Calculated properties

We ran rev-vdW-DF2 on the band of the umbrella of CH3 bonded to Hf (one mode per cell) at the reacting site after the step O-H* + Hf(MeCp)2Me(OMe) → O-Hf(MeCp)Me(OMe)* + MeCpH on SiO2(101) (α-cristobalite, 4.9 single silanols/nm²) (1.6 nm² cell) (remark: not checked against measurements; the product may have lower forms) and found that its infrared intensity (per cell, field normal to the surface) is 2.1 km/mol.
We ran transition-state theory with Eckart tunneling on ωB97M-V//ωB97X-D3(BJ) on the gas-phase protolysis TaH2(CH3O)Cp2 + CH3OH → TaH(CH3O)2Cp2 + H2 (remark: this method missed its lab check on rates; part of the path wasn't followed, so the barrier may be higher) and found that its log10 of the rate constant in cm³ molecule⁻¹ s⁻¹ (100 °C, high-pressure limit) is -26.5, its log10 of the rate constant in cm³ molecule⁻¹ s⁻¹ (200 °C, high-pressure limit) is -24.0, its log10 of the rate constant in cm³ molecule⁻¹ s⁻¹ (300 °C, high-pressure limit) is -22.3 and its log10 of the rate constant in cm³ molecule⁻¹ s⁻¹ (400 °C, high-pressure limit) is -21.0.
We ran RPBE//rev-vdW-DF2 on CH3CH2I* → CH3CHI* + H* on Mo(110) precovered with 10.7 O/nm² (1.12 nm² cell) (remark: the layer has a lower arrangement that the search missed; the layer rearranges into a higher form than its reference, and a lower one may exist; any barrier to entering the layer is left out; further bonds break past the saddle) and found that its energy of the transition state relative to the gas-phase reactant is 1.31 eV.
We ran DFT (r2SCAN) on heavily magnesium-doped SiGe (F-43m, 1.5×10²¹ dopant atoms/cm³ on 6.25% of the germanium sites) (ordered alloy, periodic array of neutral dopants, at the undoped r2SCAN lattice, no spin-orbit coupling) (remark: not checked against measurements) and found that its dopant scattering potential for holes (rms matrix element times cell volume, between states 0.80 Å⁻¹ apart and 0.36 eV from the band edge) is 210 eV Å³.
We ran LC-ωPBE-D3(BJ)/SMD//B3LYP-D4 on the aqueous cleavage of the Si-C bond of Si(OH)3-CH2Si(OH)3 (a cluster model of SiC or SiCO) by water (3 further explicit waters, in pure water, associative path) (remark: this method missed its lab check; the change with temperature is unreliable) and found that its log10 of the Eyring rate per bond in s⁻¹ (80 °C, in pure water) is -15.5 and its log10 of the Eyring rate per bond in s⁻¹ (160 °C, in pure water) is -12.1.
When an O atom (bonded to 3 Ga; 2.93 Å from the defect) at an O vacancy (charge 0; the missing O was bonded to 3 Ga; nearest metals Ga at 1.4 Å, Ga at 1.5 Å, Ga at 2.8 Å, Ga at 3.4 Å and Ga at 3.6 Å) in amorphous Ga-Zn oxide (Ga:Zn = 2:1) is calculated with HSE06 on r²SCAN geometries (remark: such values missed their lab check; a learned potential made the glass; includes a lasting rearrangement of the glass), the quadrupole coupling C_Q of ¹⁷O is 5.83 MHz.
We ran DFT (r2SCAN) on H interstitial in 3:1:2 (In:W:Zn) amorphous In-W-Zn oxide (charge -1, as a hydroxyl whose O is bonded to Zn at 2.07 Å, Zn at 2.13 Å, In at 2.14 Å, with the next O 1.81 Å from H) (remark: a learned potential made the glass; this method's wavenumbers just missed their lab check) and found that its harmonic O-H stretch wavenumber is 3538 cm-1, its O-H bond length is 0.975 Å and its Bader charge of H is 0.62 e.
We ran rev-vdW-DF2 on CH2CCHCC adsorbed on Al-terminated NiAl(100) and found that its shortest bond from adsorbate C to surface Al is 1.96 Å, its longest C-C bond length within the adsorbate is 1.47 Å and its longest C-H bond length within the adsorbate is 1.10 Å.
We ran r²SCAN with a full core hole on an O atom (of a hydroxyl; neighbours Zn at 1.92 Å (which has 4 O), Zn at 2.08 Å (5 O), Zn at 2.09 Å (4 O); H at 1.003 Å; 1.0 Å from the defect) at interstitial H (charge +1; as a hydroxyl; nearest metals Zn at 2.5 Å, Zn at 2.6 Å, Zn at 2.6 Å, Zn at 2.7 Å and Zn at 2.7 Å) in amorphous Ga-Zn oxide (Ga:Zn = 1:5) (1 eV broadening, energy scale calibrated to ZnO's measured peak) (remark: such values missed their lab check; a learned potential made the glass; includes a lasting rearrangement of the glass) and found that its onset of the O K-edge absorption (where the cross-section reaches 0.25 Mb) is 533.47 eV, its centroid of the O K-edge absorption (over 528 to 548 eV) is 539.90 eV, its peak energy of the O K-edge absorption (1st of 4 peaks) is 535.7 eV, its peak energy of the O K-edge absorption (2nd of 4 peaks) is 539.4 eV, its peak energy of the O K-edge absorption (3rd of 4 peaks) is 542.8 eV and its peak energy of the O K-edge absorption (4th of 4 peaks) is 545.9 eV.
We ran a mean-field microkinetic model on rev-vdW-DF2 (worse than guessing on published processes) on thermal ALD of MoSi2 on Mo/Si-terminated tetragonal MoSi2(110) from MoI4, then SiH3CH3 (doses: 10 Pa for 2 s then 100 Pa for 10 s, with 5 s purges) (remark: this model missed its lab check; growth from the precursor alone may be false; saturation is unsure, as dense layers rebuild the surface; no growth of MoSi2, with solid C favoured; that may be false, as this functional puts deposition too far uphill) and found that its net Mo growth per cycle (100 °C) is 0.00 atoms/nm², its net Si growth per cycle (100 °C) is 0.00 atoms/nm², its net Mo growth per cycle (200 °C) is 0.00 atoms/nm², its net Si growth per cycle (200 °C) is 0.00 atoms/nm², its net Mo growth per cycle (300 °C) is 0.00 atoms/nm² and its net Si growth per cycle (300 °C) is 0.00 atoms/nm².
We ran TASK on a Ga dangling bond (backed by three N) with Si in place of the Ga near the interface of Si3N4 on the polar faces of Al0.25Ga0.75N (0.6 Å into the Al0.25Ga0.75N from interface 1, the metal face, (0001), of Al0.25Ga0.75N against Si3N4) (remark: one site in one model; the defect moves or rebonds away from this site; the same calculation in HSE06 missed its lab check) and found that its transition level above valence band of Al0.25Ga0.75N (+2/+1) is 1.90 eV.
When F trapped at a vacancy of Nb in Nb4N3 (I4/mmm, tetragonal) (the lowest of the inequivalent Nb sites, F next to 5 Nb and 12 N) is calculated with r²SCAN+rVV10 on rescaled r²SCAN geometries (remark: not checked against measurements; the lowest interstitial has a host atom off its site, which may take a high barrier to reach), the binding energy of interstitial F to the vacancy (positive if they attract, without zero-point energy) is 2.12 eV and the binding energy of interstitial F to the vacancy (positive if they attract, with zero-point energy from r2SCAN) is 2.13 eV.